## SrAu₂Al₂ in P4/nmm
WC results
density of states within about 0.2 eV of the Fermi energy: 0.439 states/eV per atom

## V₂Ru₃Ir₃ in R-3m, [0001], [11-20] shear strain component = +1.8%
HSE12s results
remark: doubtful: the k-mesh, or the interpolation on it, may be too coarse
density of states within about 0.2 eV of the Fermi energy: 0.664 states/eV per atom

## Au₅Al in P4/mmm, ε_biax = +0.8% in the (001) plane
MS0 results
density of states within about 0.2 eV of the Fermi energy: 0.281 states/eV per atom
energy relative to the unstrained structure: 0.811 meV atom⁻¹
mean in-plane stress (negative in compression): 0.767 GPa

## dinickel germanide (Ni₂Ge) in P6₃/mmc
v2-sregTM results
density of states within about 0.2 eV of the Fermi energy: 0.604 states/eV per atom

## RuIr6Ag3 in P3m1
HSE06 results
density of states within about 0.2 eV of the Fermi energy: 0.618 states/eV per atom

## TaWCu₂Rh₂ in Imm2
WC results
density of states within about 0.2 eV of the Fermi energy: 0.962 states/eV per atom

## AgCd in Pm-3m, +1.5% biaxial strain in the (001) plane
PBEsol results
density of states within about 0.2 eV of the Fermi energy: 0.253 states/eV per atom
average band velocity magnitude at E_F: 15.20 10⁵ m/s
mean in-plane stress (negative in compression): -0.020 GPa

## Au₂InBi₂ in P6₃/mmc
rSCAN results
density of states within about 0.2 eV of the Fermi energy: 0.347 states/eV per atom